Calculated properties

Crystal & Case & Functional & Remark & Result \\
\hline
gaseous InMeF & name: fluoro(methyl)indium & G0W0@ωB97X-D3(BJ)//ωB97X-D3(BJ) & not checked against measurements & ionization energy of occupied level 7, counted from the highest, degenerate levels grouped 14.6 eV; ionization energy of occupied level 8, counted from the highest, degenerate levels grouped 14.6 eV; ionization energy of occupied level 9, counted from the highest, degenerate levels grouped 14.7 eV; ionization energy of occupied level 10, counted from the highest, degenerate levels grouped 22.3 eV; ionization energy of occupied level 11, counted from the highest, degenerate levels grouped 24.8 eV; ionization energy of occupied level 12, counted from the highest, degenerate levels grouped 25.0 eV \\
gaseous SiHFBr & name: bromofluorosilyl radical & G0W0@ωB97X-D3(BJ)//ωB97X-D3(BJ) & not checked against measurements & ionization energy of occupied level 7, counted from the highest, degenerate levels grouped 16.0 eV; ionization energy of occupied level 8, counted from the highest, degenerate levels grouped 16.4 eV; ionization energy of occupied level 9, counted from the highest, degenerate levels grouped 16.7 eV; ionization energy of occupied level 10, counted from the highest, degenerate levels grouped 18.9 eV; ionization energy of occupied level 11, counted from the highest, degenerate levels grouped 19.2 eV; ionization energy of occupied level 12, counted from the highest, degenerate levels grouped 24.8 eV \\
gaseous Nb(OH)4 & name: tetrahydroxoniobium & G0W0@ωB97X-D3(BJ)//ωB97X-D3(BJ) & not checked against measurements & ionization energy of occupied level 7, counted from the highest, degenerate levels grouped 13.1 eV; ionization energy of occupied level 8, counted from the highest, degenerate levels grouped 16.0 eV; ionization energy of occupied level 9, counted from the highest, degenerate levels grouped 17.1 eV; ionization energy of occupied level 10, counted from the highest, degenerate levels grouped 30.1 eV \\
gaseous SiH2(NEt2)2 & name: bis(diethylamino)silane (BDEAS) & G0W0@ωB97X-D3(BJ)//ωB97X-D3(BJ) & - & ionization energy of occupied level 7, counted from the highest, degenerate levels grouped 13.2 eV; ionization energy of occupied level 8, counted from the highest, degenerate levels grouped 14.1 eV; ionization energy of occupied level 9, counted from the highest, degenerate levels grouped 14.1 eV; ionization energy of occupied level 10, counted from the highest, degenerate levels grouped 14.4 eV; ionization energy of occupied level 11, counted from the highest, degenerate levels grouped 14.7 eV; ionization energy of occupied level 12, counted from the highest, degenerate levels grouped 15.4 eV \\
gaseous RuBr(CO)2 & name: bromodicarbonylruthenium & G0W0@ωB97X-D3(BJ)//ωB97X-D3(BJ) & not checked against measurements & ionization energy of occupied level 7, counted from the highest, degenerate levels grouped 10.8 eV; ionization energy of occupied level 8, counted from the highest, degenerate levels grouped 11.0 eV; ionization energy of occupied level 9, counted from the highest, degenerate levels grouped 11.3 eV; ionization energy of occupied level 10, counted from the highest, degenerate levels grouped 11.7 eV; ionization energy of occupied level 11, counted from the highest, degenerate levels grouped 11.9 eV; ionization energy of occupied level 12, counted from the highest, degenerate levels grouped 16.2 eV \\
gaseous NbBr2 & name: niobium dibromide & G0W0@ωB97X-D3(BJ)//ωB97X-D3(BJ) & not checked against measurements & ionization energy of occupied level 7, counted from the highest, degenerate levels grouped 13.1 eV; ionization energy of occupied level 8, counted from the highest, degenerate levels grouped 23.5 eV; ionization energy of occupied level 9, counted from the highest, degenerate levels grouped 24.0 eV \\
gaseous SeMe(vinyl) & name: methyl(vinyl)selenium & G0W0@ωB97X-D3(BJ)//ωB97X-D3(BJ) & - & ionization energy of occupied level 7, counted from the highest, degenerate levels grouped 16.0 eV; ionization energy of occupied level 8, counted from the highest, degenerate levels grouped 18.5 eV \\
gaseous Ru(PhEt)(dmbd) & name: (2,3-dimethylbutadiene)(ethylbenzene)ruthenium & G0W0@ωB97X-D3(BJ)//ωB97X-D3(BJ) & not checked against measurements & ionization energy of occupied level 7, counted from the highest, degenerate levels grouped 10.4 eV; ionization energy of occupied level 8, counted from the highest, degenerate levels grouped 11.8 eV; ionization energy of occupied level 9, counted from the highest, degenerate levels grouped 12.1 eV; ionization energy of occupied level 10, counted from the highest, degenerate levels grouped 12.2 eV; ionization energy of occupied level 11, counted from the highest, degenerate levels grouped 12.7 eV; ionization energy of occupied level 12, counted from the highest, degenerate levels grouped 13.0 eV \\
gaseous Co(PF3)3 & name: tris(trifluorophosphine)cobalt & G0W0@ωB97X-D3(BJ)//ωB97X-D3(BJ) & not checked against measurements & ionization energy of occupied level 7, counted from the highest, degenerate levels grouped 10.2 eV; ionization energy of occupied level 8, counted from the highest, degenerate levels grouped 12.8 eV; ionization energy of occupied level 9, counted from the highest, degenerate levels grouped 12.8 eV; ionization energy of occupied level 10, counted from the highest, degenerate levels grouped 12.9 eV; ionization energy of occupied level 11, counted from the highest, degenerate levels grouped 14.4 eV; ionization energy of occupied level 12, counted from the highest, degenerate levels grouped 14.4 eV \\
gaseous Ni(NH2)2 & name: diamidonickel & G0W0@ωB97X-D3(BJ)//ωB97X-D3(BJ) & not checked against measurements & ionization energy of occupied level 7, counted from the highest, degenerate levels grouped 10.6 eV; ionization energy of occupied level 8, counted from the highest, degenerate levels grouped 10.9 eV; ionization energy of occupied level 9, counted from the highest, degenerate levels grouped 11.9 eV; ionization energy of occupied level 10, counted from the highest, degenerate levels grouped 12.2 eV; ionization energy of occupied level 11, counted from the highest, degenerate levels grouped 12.4 eV; ionization energy of occupied level 12, counted from the highest, degenerate levels grouped 13.0 eV \\
gaseous ZrCp(NMe2)2 & name: (cyclopentadienyl)bis(dimethylamido)zirconium & G0W0@ωB97X-D3(BJ)//ωB97X-D3(BJ) & not checked against measurements & ionization energy of occupied level 7, counted from the highest, degenerate levels grouped 10.9 eV; ionization energy of occupied level 8, counted from the highest, degenerate levels grouped 12.6 eV; ionization energy of occupied level 9, counted from the highest, degenerate levels grouped 13.0 eV; ionization energy of occupied level 10, counted from the highest, degenerate levels grouped 13.3 eV; ionization energy of occupied level 11, counted from the highest, degenerate levels grouped 13.5 eV; ionization energy of occupied level 12, counted from the highest, degenerate levels grouped 14.7 eV \\
gaseous POI & name: iodooxophosphorus & G0W0@ωB97X-D3(BJ)//ωB97X-D3(BJ) & not checked against measurements & ionization energy of occupied level 7, counted from the highest, degenerate levels grouped 22.1 eV; ionization energy of occupied level 8, counted from the highest, degenerate levels grouped 31.4 eV \\
gaseous Fe(CO)2(NO)2 & name: dicarbonyldinitrosyliron & G0W0@ωB97X-D3(BJ)//ωB97X-D3(BJ) & not checked against measurements; spin-contaminated & ionization energy of occupied level 7, counted from the highest, degenerate levels grouped 9.9 eV; ionization energy of occupied level 8, counted from the highest, degenerate levels grouped 10.3 eV; ionization energy of occupied level 9, counted from the highest, degenerate levels grouped 10.8 eV; ionization energy of occupied level 10, counted from the highest, degenerate levels grouped 15.2 eV; ionization energy of occupied level 11, counted from the highest, degenerate levels grouped 15.3 eV; ionization energy of occupied level 12, counted from the highest, degenerate levels grouped 15.4 eV \\
gaseous Ni(C2H4) & name: (ethylene)nickel & G0W0@ωB97X-D3(BJ)//ωB97X-D3(BJ) & not checked against measurements & ionization energy of occupied level 7, counted from the highest, degenerate levels grouped 14.3 eV; ionization energy of occupied level 8, counted from the highest, degenerate levels grouped 15.5 eV; ionization energy of occupied level 9, counted from the highest, degenerate levels grouped 19.1 eV; ionization energy of occupied level 10, counted from the highest, degenerate levels grouped 23.7 eV \\
gaseous TaCl3 & name: tantalum trichloride & G0W0@ωB97X-D3(BJ)//ωB97X-D3(BJ) & not checked against measurements; a ground state's spin is unsure; spin-contaminated & ionization energy of occupied level 7, counted from the highest, degenerate levels grouped 25.3 eV \\
gaseous Si(OMe)2(OtBu) & name: (tert-butoxo)dimethoxosilicon & G0W0@ωB97X-D3(BJ)//ωB97X-D3(BJ) & not checked against measurements & ionization energy of occupied level 7, counted from the highest, degenerate levels grouped 12.3 eV; ionization energy of occupied level 8, counted from the highest, degenerate levels grouped 12.8 eV; ionization energy of occupied level 9, counted from the highest, degenerate levels grouped 13.2 eV; ionization energy of occupied level 10, counted from the highest, degenerate levels grouped 13.7 eV; ionization energy of occupied level 11, counted from the highest, degenerate levels grouped 14.2 eV; ionization energy of occupied level 12, counted from the highest, degenerate levels grouped 15.2 eV \\